Simulation summary

Formula & Space group & System & Functional & Density of states within about 0.2 eV of the Fermi energy [states/eV per atom] & E(ε) − E(0) [meV atom⁻¹] & Stress along the uniaxial loading direction (positive for tension) [GPa] \\
\hline
HfTi2V2N5 & No. 166 & +1.6% [0001] uniaxial strain, lateral dimensions fixed & DFT-PBEsol & 0.504 & 3.511 & 7.715 \\